According to transition-state theory on rev-vdW-DF2//r²SCAN+rVV10 (no better than guessing on published processes), the initial uptake of Hf(NO3)4 after the inhibitor acetylacetone (enol) (100 Pa; a full layer wherever it stays) on bare W(110) versus amorphous Si3N4 with 4.3 NH2 and 4.3 NH per nm² (precursor at 10 Pa) (remark: this method missed its lab check on sticking probabilities; first steps on ideal surfaces, not a film's selectivity; one patch of a glass that a learned potential made; the slab has a lower form; this approach missed its lab check on selectivity; uptake on Si3N4 may be too high; uptake on W(110) may be too high) has a log10 of the uptake rate ratio of W(110) to Si$_3$N$_4$ at 250 °C of 2.7 and a log10 of the uptake rate ratio of W(110) to Si$_3$N$_4$ at 350 °C of 3.4.